Calculated properties

Calculations on RhCo₃ (space group P6̄m2) with CHGNet 0.3.0 (machine-learned potential) yield a volume of 12 Å³/atom.
With r2SCAN, we obtain for MnFe₄Co₂Pt (space group I4/mmm) a formation energy of -0.1 eV/atom.
Calculations on HgZn₄SeTe₄ (space group Cm) (at 3 GPa) with PBEsol yield a volume of 26 Å³/atom.
Calculations on NbB₁₂ (space group Fm3̄m) with PET-OMat-S (machine-learned potential) yield a bulk modulus of 234 GPa.
Calculations on Zr₂TiMoSi₄ (space group Pm) with r2SCAN yield a lattice constant a of 5.134 Å, a lattice constant b of 3.726 Å, a lattice constant c of 6.694 Å, a density of 5.692 g/cm³, a mean distance to the nearest neighbour of 2.526 Å and a β of the conventional cell of 92.05 °.
Calculations on TaWCo4 (space group P-3m1) with PET-OMat-S (machine-learned potential) yield a bulk modulus of 222 GPa.
Calculations on Mg₂HfPb (space group P4/mmm) with MACE-MPA-0 (machine-learned potential) yield a volume of 22 Å³/atom.
Calculations on K₂SrCd₂Te₄ (space group C2/m) (-2.4% biaxial strain in the (010) plane, other dimensions held) with HSE06 yield a mean distance to the nearest neighbour of 3.039 Å, a shortest distance from Te to its first shell of neighbours of 2.758 Å and a longest distance from Te to its first shell of neighbours of 2.967 Å.
With MACE-MPA-0 (machine-learned potential), we obtain for Mg₃ZnS₄ (space group P4̄3m) a formation energy of -1.3 eV/atom.
Calculations on HfPdCu (space group I4mm) (-1% biaxial strain in the (110) plane) with HSE06 yield a volume of 16 Å³/atom.
Calculations on TaTiVWS₈ (space group P2/m) with rev-vdW-DF2 yield a magnetic moment of 0.1 μB/atom.
Calculations on a sheet of Sn₂SeTe with HSE06 yield an ionization potential of 4.2 eV.
With MS0, we obtain for Hg₄S₂SeTe (space group I4̄2m) a volume of 29 Å³/atom.
With r2SCAN+D3(BJ), we obtain for C₅H₈NO₃PS (space group P2₁/c) (at 3 GPa) (remark: doubtful: two programs disagree under rVV10) a hole mass (harmonic mean over directions) of 3.649 m_e.
With PBEsol+D3(BJ), we obtain for copper germanide (space group Pm3̄m) a density of states within about 0.2 eV of the Fermi level of 0.295 states/eV per atom and a mean Fermi velocity of 10.12 10⁵ m/s.
Calculations on K₂SBr₃F₃ (space group Fmm2) with SevenNet-0 (machine-learned potential) (remark: doubtful: it relaxed to a cell whose proportions differ from the given one's by over 8%) yield a lowest optical phonon at the zone centre (negative if imaginary) of -59.16 cm⁻¹.
With BEEF-vdW, we obtain for TiNbSn₂As₂ (space group P4mm) (+3% biaxial strain in the (001) plane) a density of states within about 0.2 eV of the Fermi level of 0.474 states/eV per atom, an energy relative to the unstrained cell of 22.62 meV/atom and a mean in-plane stress, positive in tension of 5.614 GPa.
Calculations on Cd3Mg3SSe5 (space group Cm) with HSE06 yield a theoretical band gap of 2.5 eV.
Calculations on NiPt5Cu4 (space group P4/mmm) with PBEsol yield a bulk modulus of 231 GPa.
With AM05, we obtain for CaSF (space group C2/m) a formation energy of -2.7 eV/atom.
Calculations on L12 FePd₃ with LDA (remark: doubtful) yield a mean Fermi velocity of 2.454 10⁵ m/s.
With PBEsol, we obtain for Sr₄CuAuAs₂ (space group P4/mmm) (P4/mmm order with 33% unlike pairs) (remark: doubtful) a density of states within about 0.4 eV of the Fermi level of 0.433 states/eV per atom.
With PBEsol, we obtain for Rb₂HgSe₂ (space group C2/m) (remark: doubtful) a hole mass (harmonic mean over directions) of 0.924 m_e.
With r2SCAN+D3(BJ), we obtain for 4Hc-tantalum diselenide (space group P6₃mc) (+4.5% shear strain between [11-20] and [0001]) a theoretical band gap of 0.0 eV. As measured, unstrained TaSe2 (2H, P63/mmc) has a band gap of 0 eV (a metal, no gap).
Calculations on Ni6Ga2Al (space group C2/m) with MACE-MPA-0 (machine-learned potential) yield a volume of 12 Å³/atom.
Calculations on MoCl₆ (space group P3̄1m) (at 1 GPa) with mBJ yield a theoretical smallest direct gap of 1.557 eV.
With LDA, we obtain for barium carbide (space group C2/c) a theoretical smallest direct gap of 1.855 eV.
Calculations on CrHfF₆ (space group I4/mmm) (spins alternating (101) planes) with PBEsol yield a largest spin moment on one atom of 3.689 μB and an energy relative to the ferromagnetic start of -1.75 meV per Cr atom.
Calculations on Mo₂WCo₃AlGe₂ (space group Pm) with r2SCAN yield a formation energy of 0.0 eV/atom.
With LDA+SOC, we obtain for V₂Cr₂Al₅ (space group Immm) a density of states within about 0.2 eV of the Fermi level of 0.851 states/eV per atom, a largest spin moment on one atom of 0.789 μB and a largest orbital moment on one atom, in size of 0.007 μB.
With PBEsol, we obtain for a sheet of bismuth chloride oxide a mean in-plane Young's modulus of the sheet of 90.65 N/m.
With r2SCAN, we obtain for RbMgBiCl₆ (space group P312) (at 4.5 GPa) an onset of strong absorption (10 per μm) of 4.530 eV, a reflectance at 589 nm of 10.71 %, a refractive index at 589 nm of 1.973, an extinction coefficient at 589 nm of 0.000, a refractive index at 193 nm of 1.439 and an extinction coefficient at 193 nm of 1.348.